First-principles data

At the r2SCAN level, the chlorine–rhenium complex (Cl_Se–Re_W) in 2H-tungsten diselenide (P6₃/mmc) (2H polytype, experimental lattice constants, charge state 0) (remark: such values missed their lab check, which had only other elements) shows an initial-state Se 3d binding-energy shift from the perfect crystal (mean over 4 atoms 4.2 Å from the defect's centre) of 0.05 eV, an initial-state W 4f binding-energy shift from the perfect crystal (mean over 2 atoms 4.3 Å from the defect's centre) of -0.02 eV, an initial-state Se 3d binding-energy shift from the perfect crystal (mean over 2 atoms 4.7 Å from the defect's centre) of 0.09 eV and an initial-state W 4f binding-energy shift from the perfect crystal (one atom 5.3 Å from the defect's centre) of 0.06 eV.
At the r2SCAN level, lithium incorporated on the zinc sublattice (Li_Zn) in zinc-blende ZnSe (F-43m) (q = -1) (remark: such values missed their lab check, which had only other elements) shows an initial-state Se 3d binding-energy shift from the perfect crystal (mean over 4 atoms 2.5 Å from the defect's centre) of -0.82 eV and an initial-state Zn 2p binding-energy shift from the perfect crystal (mean over 12 atoms 4.0 Å from the defect's centre) of -0.39 eV.